DFT results

Within HSE06, interstitial Fe in beta-Si3N4 [P63/m] (net spin 2 μB at charge 0 and 3 μB at charge -1, in a metastable form at charge -1) (remark: such energies were too low in their lab check) is found to have an E_abs for electron photoemission to the conduction band from q = -1 (vertical) of 2.48 eV and a vertical luminescence energy for valence-band hole capture, initial defect charge -1 of 3.29 eV.